## baddeleyite (zirconium oxide), Al_Zr–C_O complex, charge 0, spin 1/2, on the O site with 3 Zr at a mean 2.09 Å, about C1 symmetry, nucleus: O with 3 Zr at 2.10 to 2.19 Å, 2.76 Å from the atom with the most spin
DD-PBE0 on HSE06 geometries results
remark: this charge is never the stable one
Fermi contact hyperfine coupling a_iso of ¹⁷O: -13.5 MHz
¹⁷O anisotropic HFCC A_aniso (A∥ = A_iso + 2A_aniso): -5.42 MHz
¹⁷O NQCC: 0.64 MHz
N↑ − N↓ in the atom's Voronoi cell: 0.036 electrons